DFT results

| Crystal | System | Theory | Remark | Result |
|---|---|---|---|---|
| Sb-doped 4H-SiC (P6₃mc, 3.0×10²¹ cm⁻³, 6.25% of C sites substituted) | r2SCAN cell dimensions of the dopant-free crystal, periodic neutral dopants, h site 4-fold coordinated by Si, local point group 3m, spin-orbit effects excluded | HSE06 on r2SCAN geometries | not checked against measurements | calculated Eg (undoped host) 3.137 eV |
| 3C-SiC (space group F-43m) doped with 3.0×10²¹ cm⁻³ P occupying 6.25% of the Si sites | periodic neutral impurities, r2SCAN lattice of the undoped host, spin-orbit coupling neglected | DFT (r2SCAN) | not checked against measurements | calculated Eg (undoped host) 1.720 eV |
| SiGe (F-43m) with N on 3.12% of the Si sites (7.3×10²⁰ cm⁻³) | ordered alloy, periodic array of neutral dopants, at the undoped r2SCAN lattice, no spin-orbit coupling | HSE06 on r2SCAN geometries | not checked against measurements | calculated Eg (undoped host) 1.091 eV; calculated energy gap change due to doping, between the band edges of host character 0.095 eV |
| SnO2 (tetragonal, P42/mnm) with 4.17% W occupancy of the Sn site (1.1×10²¹ cm⁻³) | periodic neutral impurities, r2SCAN lattice of the undoped host, spin-orbit coupling neglected | HSE06 on r2SCAN geometries | not checked against measurements | calculated Eg (undoped host) 2.828 eV |
| bismuth-doped SiGe (F-43m) with a dopant concentration of 2.2×10²⁰ atoms/cm³ (0.926% of the silicon replaced) | neutral dopants arranged periodically in an ordered alloy, fixed undoped r2SCAN cell, without spin-orbit interaction | DFT (r2SCAN) | not checked against measurements | calculated Eg (undoped host) 0.774 eV |
| β-Ga2O3:Ge (C2/m, [Ge] = 9.5×10²⁰ cm⁻³, on 2.5% of Ga sites) | neutral impurity under periodic boundary conditions, site surrounded by 4 O, site-symmetry group m (Cs), cell held at the undoped r2SCAN lattice, without spin-orbit coupling | DFT (r2SCAN) | not checked against measurements | calculated Eg (undoped host) 2.964 eV |
| arsenic-doped 2H-WS2 (P63/mmc) at a doping level of 5.7×10²⁰ atoms/cm³ (1.56% S-site substitution) | ordered uncharged dopants in a bulk layered crystal, r2SCAN+rVV10-optimized lattice of the undoped material, spin-orbit effects ignored | TASK on r2SCAN+rVV10 geometries | not checked against measurements | calculated Eg (undoped host) 1.374 eV |
| germanium-doped InP (F-43m) with a dopant concentration of 7.3×10²⁰ atoms/cm³ (3.7% of the indium replaced) | non-SOC calculation, ordered array of charge-neutral dopants, undoped r2SCAN+rVV10 cell parameters | HSE06 on r2SCAN geometries | not checked against measurements | calculated Eg (undoped host) 1.406 eV |